Computed values

## Sr2NaO2I (#166)
SevenNet-l3i5 (machine-learned potential) results
elastic tensor component C44: 5.01 GPa
Poisson's ratio (Hill): 0.354

## Ba4SiGe3 (#8), +1.6% uniaxial strain along [010], other dimensions held
r2SCAN results
⟨dNN⟩: 3.031 angstrom
shortest Ge–neighbor distance in the first coordination shell: 2.589 angstrom
largest Ge–ligand distance in the first coordination shell: 2.692 angstrom

## Fe4Co6Pd5Pt (#2)
r2SCAN results
calculated band-gap energy: 0.00 eV

## Sc2Te3 (Fddd)
optB88-vdW results
remark: doubtful: it includes the strain energy of another functional's geometry
formation energy from the elements: -1.33 eV per atom